{"formula": "amorphous HfO2 with 6.7 OH per nm²", "case": "reaction C7H8N* + H* → toluidine at a full inhibitor layer of p-toluidine (bound by toluidine + OH* → C7H8N* + H2O; 4.2 per nm²), 1.19 nm² cell", "xc": "transition-state theory on ωB97M-V//r²SCAN+rVV10", "remark": "r2SCAN+rVV10 missed its lab check on layers' densities and losses; one patch of a glass that a learned potential made", "lg(r_net / s⁻¹) per site, competing pathways excluded, T = 150 °C": -0.6, "lg(r_net / s⁻¹) per site, competing pathways excluded, T = 250 °C": 3.2, "lg(r_net / s⁻¹) per site, competing pathways excluded, T = 350 °C": 5.7, "lg(r_net / s⁻¹) per site, competing pathways excluded, T = 450 °C": 7.4}